crystal & space group & system & theory & result \\
\hline
NbAuAl & P63/mmc & neutral Au vacancy, 36-atom cell & WC & mean density of states in a window of roughly ±0.4 eV centred on E$_F$ 0.774 states/eV per atom \\
Y3CuAl3 & P-1 & Ga substituting for Al (next to 2 Al), 1 in 12 & DFT-LDA & mean density of states in a window of roughly ±0.4 eV centred on E$_F$ 0.868 states/eV per atom \\
Pd$_9$TiTe$_2$ & P4/mmm & neutral v$_{Te}$ center, 24-atom supercell & r2SCAN+rVV10+SOC & mean density of states in a window of roughly ±0.4 eV centred on E$_F$ 0.770 states/eV per atom \\
Ti$_2$TaC$_2$Si & P$\bar{3}$m1 & neutral B$_{i}$ center, 48-atom supercell & HSE & mean density of states in a window of roughly ±0.4 eV centred on E$_F$ 0.241 states/eV per atom \\
Fe2Co3Pd & P3m1 & Ni substituting for Co (site 3 of 3), 8.33% Ni & r²SCAN & mean density of states in a window of roughly ±0.4 eV centred on E$_F$ 0.826 states/eV per atom; DOS spin polarization near E$_F$ -69.51 %; net magnetic moment of the simulation cell (spin only) 43.59 μ_B; largest atomic spin magnetic moment 2.882 μ_B \\
Rh$_4$Ir$_5$CoLa$_2$ & Immm & - & GGA-PBEsol & mean density of states in a window of roughly ±0.4 eV centred on E$_F$ 1.316 states/eV per atom; DOS spin polarization near E$_F$ -11.76 %; largest atomic spin magnetic moment 1.124 μ_B \\
Ni$_4$CaB & P6/mmm & C$_{B}$ center, 1 out of 6 & GGA-PBEsol & mean density of states in a window of roughly ±0.4 eV centred on E$_F$ 0.869 states/eV per atom \\
Au$_2$Nb$_3$ & I4/mmm & - & r²SCAN & mean density of states in a window of roughly ±0.4 eV centred on E$_F$ 0.612 states/eV per atom \\
FeAl3Si2 & Pbcn & Zn substituting for Al (10-fold site), 1 in 12 & r2SCAN+rVV10 & mean density of states in a window of roughly ±0.4 eV centred on E$_F$ 0.255 states/eV per atom \\
AlCu$_2$Ti & Fm$\bar{3}$m & Na$_{Cu}$ center, 1 out of 16 & GGA-PBEsol & mean density of states in a window of roughly ±0.4 eV centred on E$_F$ 0.475 states/eV per atom \\
Zr3Ta4C7 & P1 & neutral C vacancy (site 3 of 7), 42-atom cell & r2SCAN+SOC & mean density of states in a window of roughly ±0.4 eV centred on E$_F$ 0.242 states/eV per atom \\
Pd$_3$Pt$_2$ & I4/mmm & neutral v$_{Pt}$ center, 25-atom supercell & optB88-vdW & mean density of states in a window of roughly ±0.4 eV centred on E$_F$ 1.639 states/eV per atom \\